Computed values

[DFT (PBEsol)] cubic potassium copper fluoride, lithium substitutional on copper, 1 in every 7 substituted: density of states N(E) averaged over approximately E_F ± 0.4 eV = 0.315 states/eV per atom
[HSEsol] BaGeNiSi (Pm): density of states N(E) averaged over approximately E_F ± 0.4 eV = 0.432 states/eV per atom, BaNiGe2–BaNiSi2 mixing energy (Cmcm endmembers as reference) = 4.904 meV/atom
[HSEsol] dizirconium silicide (I4/mcm), lithium substitutional on zirconium, 1 in every 16 substituted: density of states N(E) averaged over approximately E_F ± 0.4 eV = 0.492 states/eV per atom
[DFT (LDA)] tantalum disulfide (R-3m), tellurium substitutional on sulfur (site 2 of 2), 1 in every 16 substituted: density of states N(E) averaged over approximately E_F ± 0.4 eV = 0.450 states/eV per atom